low-density a-InGaZnO4 (ρ = 5.24 g/cm³), In atom (neighbours O at 2.10, 2.10, 2.16 and 2.60 Å; nearest metal Zn at 2.91 Å; 2.24 Å from the defect) with the most spin in its sphere at an O vacancy (charge +1; the missing O was bonded to 1 In and 2 Zn; nearest metals Zn at 1.7 Å, In at 2.2 Å, Zn at 2.3 Å, Zn at 3.7 Å and In at 4.0 Å) | HSE06 on r²SCAN geometries (remark: a learned potential made the glass; this form is never the stable one in HSE06) | s-projected atomic spin population (PAW sphere): 0.114 electrons | p-orbital spin population in the atom's PAW sphere: 0.080 electrons | spin-up minus spin-down d occupation in the atom's PAW sphere: 0.009 electrons